With TASK on r²SCAN geometries, we obtain for 3C-SiC (F-43m) with Sn on 3.7% of the C sites (1.8×10²¹ cm⁻³) (periodic array of neutral dopants, at the undoped r2SCAN lattice, no spin-orbit coupling) (remark: not checked against measurements) a cell volume times rms matrix element of the dopant potential between conduction states separated by 0.96 Å⁻¹ and lying 0.89 eV from the band edge of 120 eV Å³.
With TASK on r²SCAN geometries, we obtain for 4H-SiC (P63mc) with a substitutional P concentration of 1.0×10²¹/cm³ (2.08% of C lattice sites) (neutral dopant in a periodic supercell, hexagonal site with 4 Si neighbors, undoped r2SCAN lattice parameters, 3m site symmetry, without SOC) (remark: not checked against measurements; another form is close in energy, and other methods may prefer it) a cell volume times rms matrix element of the dopant potential between conduction states separated by 1.18 Å⁻¹ and lying 0.00 eV from the band edge of 54 eV Å³.
Calculations on Zr-doped InGaZnO<sub>4</sub> (R3m, 25% of Ga sites substituted, 3.1×10²¹ cm⁻³) (periodically doped crystal, Ga and Zn segregated by layer, neutral dopants, cell held at the pristine r2SCAN size and shape, no spin-orbit interaction) with r2SCAN (remark: not checked against measurements) yield a cell volume times rms matrix element of the dopant potential between conduction states separated by 1.12 Å⁻¹ and lying 2.69 eV from the band edge of 63 eV Å³.
With r2SCAN, we obtain for SiGe (F-43m) at a substitutional Bi doping level of 7.3×10²⁰ cm⁻³ (Ge-site dopant fraction x = 3.12%) (ordered alloy, neutral dopants in a periodic supercell, undoped r2SCAN lattice parameters, without SOC) (remark: not checked against measurements) a cell volume times rms matrix element of the dopant potential between conduction states separated by 0.57 Å⁻¹ and lying 0.04 eV from the band edge of 26 eV Å³.
With TASK on r²SCAN geometries, we obtain for Si3Ge (P-4m2) with Sb on 2.08% of the Ge sites (2.5×10²⁰ cm⁻³) (ordered alloy, periodic array of neutral dopants, at the undoped r2SCAN lattice, no spin-orbit coupling) (remark: not checked against measurements) a cell volume times rms matrix element of the dopant potential between conduction states separated by 0.38 Å⁻¹ and lying 0.18 eV from the band edge of 25 eV Å³.
Calculations on F-doped ZnO (P63mc, 2.08% of O sites substituted, 8.8×10²⁰ cm⁻³) (periodic dopants in the neutral charge state, lattice vectors of the r2SCAN-relaxed undoped host, spin-orbit effects omitted) with TASK on r²SCAN geometries (remark: not checked against measurements) yield a cell volume times rms matrix element of the dopant potential between conduction states separated by 0.60 Å⁻¹ and lying 1.05 eV from the band edge of 34 eV Å³.
With TASK on r²SCAN geometries, we obtain for Sr-doped InGaZnO<sub>4</sub> (R3m, 25% of Zn sites substituted, 3.1×10²¹ cm⁻³) (periodically doped crystal, Ga and Zn segregated by layer, neutral dopants, cell held at the pristine r2SCAN size and shape, no spin-orbit interaction) (remark: not checked against measurements) a cell volume times rms matrix element of the dopant potential between conduction states separated by 1.12 Å⁻¹ and lying 2.69 eV from the band edge of 44 eV Å³.
With LAK on r²SCAN+rVV10 geometries, we obtain for 2H-WS<sub>2</sub> (P63/mmc) doped on the S site to Br/(Br + S) = 6.25% (2.3×10²¹ cm⁻³) (bulk layered compound, periodic impurities in the neutral charge state, lattice vectors from r2SCAN+rVV10 before doping, SOC off) (remark: not checked against measurements) a cell volume times rms matrix element of the dopant potential between conduction states separated by 1.14 Å⁻¹ and lying 0.01 eV from the band edge of 44 eV Å³.
With TASK on r²SCAN geometries, we obtain for heavily doped Ge (Fd-3m) with As substituting for 0.781% of the host atoms (3.4×10²⁰ cm⁻³) (periodic dopants in the neutral charge state, undoped r2SCAN lattice vectors, spin-orbit effects omitted, bottom of the conduction band taken at L) (remark: not checked against measurements) a cell volume times rms matrix element of the dopant potential between conduction states separated by 0.96 Å⁻¹ and lying 0.02 eV from the band edge of 160 eV Å³.
Calculations on Si<sub>3</sub>Ge:P (space group P-4m2, 12.5% of Ge sites, [P] = 1.5×10²¹ cm⁻³) (ordered alloy, neutral dopants in a periodic supercell, undoped r2SCAN lattice parameters, without SOC) with HSE06 on r²SCAN geometries (remark: not checked against measurements) yield a cell volume times rms matrix element of the dopant potential between conduction states separated by 1.14 Å⁻¹ and lying 0.20 eV from the band edge of 27 eV Å³.
With r2SCAN, we obtain for SnO2 (P42/mnm) with Zr on 4.17% of the Sn sites (1.1×10²¹ cm⁻³) (periodic array of neutral dopants, at the undoped r2SCAN lattice, no spin-orbit coupling) (remark: not checked against measurements) a cell volume times rms matrix element of the dopant potential between conduction states separated by 0.65 Å⁻¹ and lying 1.50 eV from the band edge of 62 eV Å³.
With r2SCAN, we obtain for SiGe (F-43m) with P on 1.56% of the Ge sites (3.7×10²⁰ cm⁻³) (ordered alloy, periodic array of neutral dopants, at the undoped r2SCAN lattice, no spin-orbit coupling) (remark: not checked against measurements) a cell volume times rms matrix element of the dopant potential between conduction states separated by 0.57 Å⁻¹ and lying 0.04 eV from the band edge of 10 eV Å³.
With HSE06 on r²SCAN geometries, we obtain for ZnO (P63mc) with Sr on 2.78% of the Zn sites (1.2×10²¹ cm⁻³) (periodic array of neutral dopants, at the undoped r2SCAN lattice, no spin-orbit coupling) (remark: not checked against measurements) a cell volume times rms matrix element of the dopant potential between conduction states separated by 0.60 Å⁻¹ and lying 1.05 eV from the band edge of 59 eV Å³.
With r2SCAN, we obtain for InAs (F-43m) at a substitutional Se doping level of 6.6×10²⁰ cm⁻³ (As-site dopant fraction x = 3.7%) (without spin-orbit coupling, r2SCAN+rVV10 cell size and shape kept as before doping, periodically spaced neutral dopants) (remark: not checked against measurements) a cell volume times rms matrix element of the dopant potential between conduction states separated by 0.60 Å⁻¹ and lying 1.21 eV from the band edge of 76 eV Å³.
With r2SCAN, we obtain for Hf-doped InGaZnO<sub>4</sub> (R3m, 25% of In sites substituted, 3.1×10²¹ cm⁻³) (periodically doped crystal, Ga and Zn segregated by layer, neutral dopants, cell held at the pristine r2SCAN size and shape, no spin-orbit interaction) (remark: not checked against measurements) a cell volume times rms matrix element of the dopant potential between conduction states separated by 1.12 Å⁻¹ and lying 2.69 eV from the band edge of 21 eV Å³.
Calculations on 4H-SiC (P63mc) with a substitutional Ge concentration of 1.0×10²¹/cm³ (2.08% of Si lattice sites) (neutral dopant in a periodic supercell, hexagonal site with 4 C neighbors, undoped r2SCAN lattice parameters, 3m site symmetry, without SOC) with LAK on r²SCAN geometries (remark: not checked against measurements; another form is close in energy, and other methods may prefer it) yield a cell volume times rms matrix element of the dopant potential between conduction states separated by 1.18 Å⁻¹ and lying 0.00 eV from the band edge of 10 eV Å³.
Calculations on the R3m phase of InGaZnO<sub>4</sub> with tungsten impurities occupying 6.25% of the indium lattice sites (7.7×10²⁰ per cm³) (crystal with Ga and Zn in separate layers, periodic array of neutral dopants, at the undoped r2SCAN lattice, site symmetry 3m, no spin-orbit coupling) with TASK on r²SCAN geometries (remark: not checked against measurements; dopant states pin the Fermi level, so the carrier count is an estimate) yield a cell volume times rms matrix element of the dopant potential between conduction states separated by 0.60 Å⁻¹ and lying 1.09 eV from the band edge of 70 eV Å³.
With TASK on r²SCAN geometries, we obtain for ZnO (P63mc) with Y on 6.25% of the Zn sites (2.6×10²¹ cm⁻³) (periodic array of neutral dopants, at the undoped r2SCAN lattice, no spin-orbit coupling) (remark: not checked against measurements) a cell volume times rms matrix element of the dopant potential between conduction states separated by 0.60 Å⁻¹ and lying 1.05 eV from the band edge of 38 eV Å³.
Calculations on Y-doped InGaZnO<sub>4</sub> (R3m, 25% of Zn sites substituted, 3.1×10²¹ cm⁻³) (periodically doped crystal, Ga and Zn segregated by layer, neutral dopants, cell held at the pristine r2SCAN size and shape, no spin-orbit interaction) with r2SCAN (remark: not checked against measurements) yield a cell volume times rms matrix element of the dopant potential between conduction states separated by 1.12 Å⁻¹ and lying 2.69 eV from the band edge of 30 eV Å³.
Calculations on Ge-doped GaN (P63mc, 2.08% of Ga sites substituted, 9.2×10²⁰ cm⁻³) (periodic dopants in the neutral charge state, lattice vectors of the r2SCAN-relaxed undoped host, spin-orbit effects omitted) with TASK on r²SCAN geometries (remark: not checked against measurements) yield a cell volume times rms matrix element of the dopant potential between conduction states separated by 0.61 Å⁻¹ and lying 1.21 eV from the band edge of 73 eV Å³.
Calculations on Si-doped InGaZnO<sub>4</sub> (R3m, 11.1% of Zn sites substituted, 1.4×10²¹ cm⁻³) (periodically doped crystal, Ga and Zn segregated by layer, neutral dopants, cell held at the pristine r2SCAN size and shape, no spin-orbit interaction) with LAK on r²SCAN geometries (remark: not checked against measurements) yield a cell volume times rms matrix element of the dopant potential between conduction states separated by 0.73 Å⁻¹ and lying 1.51 eV from the band edge of 13 eV Å³.
Calculations on InGaZnO4 (R3m) with Hf on 4% of the Ga sites (4.9×10²⁰ cm⁻³) (crystal with Ga and Zn in separate layers, periodic array of neutral dopants, at the undoped r2SCAN lattice, no spin-orbit coupling) with TASK on r²SCAN geometries (remark: not checked against measurements) yield a cell volume times rms matrix element of the dopant potential between conduction states separated by 0.50 Å⁻¹ and lying 0.80 eV from the band edge of 6 eV Å³.
Calculations on Si<sub>3</sub>Ge (P-4m2) doped with antimony to 7.5×10²⁰ cm⁻³ (6.25% of the germanium sites) (ordered alloy, neutral dopants in a periodic supercell, undoped r2SCAN lattice parameters, without SOC) with HSE06 on r²SCAN geometries (remark: not checked against measurements) yield a cell volume times rms matrix element of the dopant potential between conduction states separated by 0.57 Å⁻¹ and lying 0.21 eV from the band edge of 5 eV Å³.
With TASK on r²SCAN geometries, we obtain for Ia-3 In<sub>2</sub>O<sub>3</sub> with 4.8×10²⁰ Al atoms/cm³ occupying 1.56% of the In positions (periodic supercell, dopant charge state q = 0, site next to 6 O, undoped r2SCAN cell parameters, site point group -3, SOC not included) (remark: not checked against measurements; another form is close in energy, and other methods may prefer it) a cell volume times rms matrix element of the dopant potential between conduction states separated by 0.54 Å⁻¹ and lying 0.99 eV from the band edge of 45 eV Å³.